Calculated properties

An ordered monolayer of the alkyne C10H18 (Si-H* + R-C≡CH → Si-CH=CHR*, R = octyl) on H–Si(111) (one H on each surface Si) (5.21 molecules per square nanometre, with 2 in the computational cell) was studied in rev-vdW-DF2 (remark: this kind of calculation missed its lab check), where its monolayer thickness (from the uncoated surface's top atom to the molecules', not counting H) equals 10.6 Å.
An ordered monolayer of the alcohol C10H5F17O (R-OH → RO* + H*, R = 1H,1H,2H,2H-perfluorodecyl, H* on a surface anion) on α-Al2O3 (surface orientation (0001), no adsorbates) (3.41 molecules per square nanometre, with 2 in the computational cell) was studied in rev-vdW-DF2 (remark: this kind of calculation missed its lab check), where its monolayer thickness (from the uncoated surface's top atom to the molecules', not counting H) equals 12.6 Å.
An ordered monolayer of the amine C6H7N (R-NH2 → RNH2*, R = phenyl) on bare TiN(100) surface (3.74 molecules per square nanometre, with 1 in the computational cell) was studied in rev-vdW-DF2 (remark: this kind of calculation missed its lab check), where its monolayer thickness (from the uncoated surface's top atom to the molecules', not counting H) equals 5.3 Å.
Within rev-vdW-DF2, an ordered monolayer of the thiol C12H26S (R-SH → RS* + ½ H2, R = dodecyl) on clean Cu(111) (3.64 molecules per square nanometre, with 1 in the computational cell) (remark: this kind of calculation missed its lab check; without the metal adatoms that real thiolates bind) is found to have a monolayer thickness (from the uncoated surface's top atom to the molecules', not counting H) of 11.2 Å.
An ordered monolayer of the carboxylic acid C19H38O2 (R-COOH → RCOO* + H*, R = octadecyl, H* on a surface anion) on bare Cu2O(111) surface (3.23 molecules per square nanometre, with 1 in the computational cell) was studied in rev-vdW-DF2 (remark: this kind of calculation missed its lab check; a non-stoichiometric surface may be more stable; protons moved, so the layer isn't quite the equation's product; includes a rearrangement of the surface), where its monolayer thickness (from the uncoated surface's top atom to the molecules', not counting H) equals 16.6 Å.
Within rev-vdW-DF2, an ordered monolayer of the phosphonic acid C6H7O3P (R-PO(OH)2 → RPO3H* + ½ H2, R = phenyl) on clean Au(111) (3.92 molecules per square nanometre, with 2 in the computational cell) (remark: this kind of calculation missed its lab check; without the herringbone reconstruction) is found to have a monolayer thickness (from the uncoated surface's top atom to the molecules', not counting H) of 7.3 Å.
An ordered monolayer of the carboxylic acid C5H10O2 (R-COOH → RCOO* + ½ H2, R = butyl) on bare Mo(110) (3.58 molecules per nm², 1 per cell) was studied in rev-vdW-DF2 (remark: this kind of calculation missed its lab check; a carboxylate has bent over, and binds through its carbon too), where its monolayer thickness (from the uncoated surface's top atom to the molecules', not counting H) equals 5.1 Å.
An ordered monolayer of the phosphonic acid C18H39O3P (R-PO(OH)2 → RPO3* + H2, R = octadecyl) on clean W(110) (4.72 molecules per square nanometre, with 1 in the computational cell) was studied in rev-vdW-DF2 (remark: this kind of calculation missed its lab check), where its monolayer thickness (from the uncoated surface's top atom to the molecules', not counting H) equals 22.1 Å.